DFT results

With r2SCAN meta-GGA, we obtain for the 180° polarization domain wall with (110) as its wall plane in ferroelectric tetragonal BaTiO$_{3}$ (with a and b clamped to SrTiO3) (remark: the same calculation in r2SCAN+rVV10 missed its lab check) a domain wall thickness 2ξ from a hyperbolic tangent fit of 3.1 angstrom.
Calculations on an O atom (neighbours Zn at 1.85 Å (which has 4 O), In at 2.11 Å (4 O), In at 2.15 Å (6 O); 2.87 Å from the defect) at an O vacancy (charge +1; the missing O was bonded to 2 In and 1 Ga; nearest metals In at 1.9 Å, In at 2.2 Å, Ga at 2.9 Å, Ga at 3.2 Å and Zn at 3.2 Å) in amorphous InGaZnO4 of low density (5.53 g/cm³) with r2SCAN meta-GGA (remark: not checked against measurements; a learned potential made the glass; this form is never the stable one in HSE06) yield a ¹⁷O isotropic hyperfine coupling constant of -58.6 MHz, a smallest-magnitude principal value of the ¹⁷O hyperfine tensor of -46.3 MHz, an oxygen-17 principal hyperfine parameter A of intermediate magnitude of -46.6 MHz and a largest-magnitude principal value of the ¹⁷O hyperfine tensor of -82.7 MHz.
Calculations on hydrogen interstitial defect in amorphous In-Ga-Zn oxide of metal composition In:Ga:Zn = 1:4:1 (-1 charge state, H–In bond lengths 1.90 Å and 2.10 Å, shortest H···O distance 2.48 Å) with r2SCAN meta-GGA (remark: a learned potential made the glass; this method's wavenumbers just missed their lab check) yield a highest harmonic wavenumber of H of 1271 cm^-1 and a Bader charge on H of -0.47 e.
With DFT (PBEsol), we obtain for the (10$\bar{1}$0) facet of cobalt (Co) (P6$_{3}$/mmc) (17.0 Å thick slab, relaxed (1×1) surface, cleaved between atomic layers 1.42 Å apart, Co atom 0.62 Å below the topmost atom) an outward relaxation relative to the bulk-terminated position of 0.01 angstrom, a magnitude of the lateral shift from the unrelaxed bulk position of 0.00 angstrom, a net Bader charge of -0.03 e, a nearest-neighbor Co-Co distance of 2.414 angstrom and a site-resolved magnetic moment of 1.69 Bohr magnetons.
With ωB97M-V//ωB97X-D3(BJ), we obtain for the gas-phase dissociative electron attachment e⁻ + Cp → C5H4⁻ (SMILES [C]1C=CC=C1) + H (parent molecule: cyclopentadienyl radical) (remark: not checked against measurements) a thermochemical onset at 0 K of 3.13 eV.
Calculations on the reaction MoOCl4 → MoOCl3* + Cl* (dissociative adsorption) on pristine Mo(110) surface (in-plane supercell area 1.12 nm²) with RPBE//r2SCAN+rVV10 (remark: not checked against measurements) yield a reaction energy relative to the separated reactants of -3.84 eV.
Calculations on La_Hf in the TiN(001)/m-HfO$_{2}$(010)/TiN(001) stack with 7.5 excess O per nm² (in monoclinic HfO$_{2}$, 3.0 Å from the outermost electrode layer at interface 1, site with 7 O nearest neighbours, areal density 9.4×10¹³ cm⁻²) with r2SCAN meta-GGA (remark: one site in one model; includes another atom's leaving its site; includes a wider rearrangement of the stack; only its sign was checked against measurements) yield a shift in electron barrier height (positive if the EWF increases) of 0.26 eV.
Calculations on rutile TiO2 with 1 Be for Ti and 1 interstitial Be in 16 formula units (lowest arrangement found, stress-free, space group C2/m, the ideal rutile cell's axes a ≤ b) with DFT-LDA (remark: not checked against measurements; the rutile cell is partly reconstructed; the rutile cell can't hold a distortion that may lower it) yield a cell length a of 4.523 angstrom, a cell parameter along the b axis of 4.625 angstrom, a c lattice parameter of 2.901 angstrom, a volume per formula unit of 30.34 Å3 and a maximum lattice angle deviation from 90° of 0.1 °.
With PBE0-D3(BJ), we obtain for the gas-phase reaction Rh(EtCp)(cod) → RhH(cod) + cyclo[C(CHCH3)CHCHCHCH] (cod: 1,5-cyclooctadiene) a magnitude of the imaginary vibrational wavenumber at the saddle point of 1144 cm^-1, a length of the breaking C-H bond in the transition state of 1.788 angstrom, a length of the breaking Rh-C bond in the transition state of 2.146 angstrom and a r(Rh···H) of the newly forming bond in the transition structure of 1.847 angstrom.
Calculations on Ag substituting for Si (AgSi) in alpha-quartz silica (P3$_{2}$21) (charge -1, atom: O with 1 Si at 1.60 Å and 1 Ag at 1.97 Å, 2.0 Å from the defect) with PBEsol ΔSCF on r2SCAN geometries (remark: such values missed their lab check) yield an O 1s core-level binding energy shift from the defect-free crystal of -2.77 eV.
Calculations on the ligand transfer F* + AlCl(CH3)2 → CH3* + AlFCl(CH3), which hands CH3 to a top Ga atom (originally bonded to 5 F) on GaF3(01-12) at its fivefold site (2.01 nm² cell) with transition-state theory on rev-vdW-DF2//r2SCAN+rVV10 (remark: r2SCAN+rVV10 missed its lab check on barriers; the products lie above the transition state) yield a lg(k/s⁻¹) at 150 °C, reactant already adsorbed of 6.0, a lg(k/s⁻¹) at 250 °C, reactant already adsorbed of 7.1 and a lg(k/s⁻¹) at 350 °C, reactant already adsorbed of 7.8.
Calculations on the gas-phase dissociative electron attachment e⁻ + TaCl3(NH2) → TaCl3 + NH2⁻ with B2GP-PLYP-D3(BJ)//ωB97X-D3(BJ) (remark: not checked against measurements; a ground state's spin is unsure) yield a thermochemical onset at 0 K of 3.46 eV.